Calculated properties

[rev-vdW-DF2//r2SCAN+rVV10] SiO2(101) surface (α-cristobalite) bearing 4.9 OH/nm² as single silanols, reaction O-Ni(iPr-amd)* + H2O + H2O → O-Ni(OH)* + HiPr-amd + H2O (co-reactant's ligand exchange; following O-H* + Ni(iPr-amd)2 → O-Ni(iPr-amd)* + HiPr-amd; the grafted Ni is bonded to one O and one OH of the surface; iPr-amd = N,N'-diisopropylacetamidinato), surface supercell of 1.63 nm² (remark: not checked against measurements; the reference surface isn't in its lowest form; the reference surface relaxed to a lower form): binding energy of both co-adsorbed molecules before reaction, negative if bound = -1.64 eV, ΔE_rxn from the separated reactants to the separated products = 1.00 eV, reaction energy excluding product desorption (separated reactants to adsorbed products) = -0.73 eV, total desorption energy of the two gaseous products = 1.74 eV